Computed values

Compound, Theory, Remark, Result, experiment
P4/nmm ZrSiSe(001) on Pmn21 Cu2ZnSiS4(010), r2SCAN+rVV10 with HSE06 band edges, this method failed a lab check: a barrier's change between two metals on one substrate, n-type SBH 1.63 eV; p-type SBH 1.07 eV, -
film of B2 TiRe (110) on cubic Lu₂O₃ (110), r2SCAN+rVV10 with HSE06 band edges, this method failed a lab check: a barrier's change between two metals on one substrate, n-type SBH 1.31 eV; p-type SBH 4.41 eV, -
NiSi₂/BeTe (110) metal-semiconductor junction, r2SCAN with HSE06 band edges, this method failed a lab check: a barrier's change between two contacts on one III–V crystal; this method failed a lab check: a barrier's change between two nitrides or other such compounds on Si or Ge, n-type SBH 1.74 eV; p-type SBH 0.66 eV, -
Zn on 4H-SiC(000-1), r2SCAN with HSE06 band edges, this method failed its lab check, n-type SBH 2.76 eV; p-type SBH 0.37 eV, -
P63/mmc C(0001) on P-3c1 Mg4Ta2O9(0001), r2SCAN+rVV10 with HSE06 band edges, this method failed a lab check: a barrier's change between two metals on one substrate, n-type SBH 4.22 eV; p-type SBH 1.67 eV, -
GaN (10−10) with an Ir (001) overlayer, r2SCAN+rVV10 with HSE06 band edges, -, n-type SBH 1.66 eV, Ir on GaN: Schottky barrier for electrons 0.69 eV
P-6m2 WC(10-10) on P4/nmm SmSF(001), r2SCAN+rVV10 with HSE06 band edges, this method failed a lab check: a barrier's change between two metals on one substrate; 4f levels left out, n-type SBH -0.09 eV; p-type SBH 2.12 eV, -
LaZn/ZnO (10-10) metal-semiconductor junction, r2SCAN with HSE06 band edges, this method failed its lab check, n-type SBH -0.17 eV; p-type SBH 2.67 eV, -
film of orthorhombic Ir₂Si (010) on trigonal Te (10-10), r2SCAN+rVV10 with HSE06 band edges, this method failed a lab check: a barrier's change between two metals on one substrate, n-type SBH 0.39 eV; p-type SBH 0.02 eV, -
film of tetragonal Ti₄O₅ (101) on monoclinic As₂Te₃ (100), r2SCAN+rVV10 with HSE06 band edges, this method failed a lab check: a barrier's change between two metals on one substrate, n-type SBH 0.45 eV; p-type SBH 0.21 eV, -
YSb/Si (100) metal-semiconductor junction, r2SCAN with HSE06 band edges, this method failed its lab check, n-type SBH 0.66 eV; p-type SBH 0.46 eV, -
film of orthorhombic ZrSi (001) on tetragonal BaS₃ (101), r2SCAN+rVV10 with HSE06 band edges, this method failed a lab check: a barrier's change between two metals on one substrate, n-type SBH 0.97 eV; p-type SBH 1.48 eV, -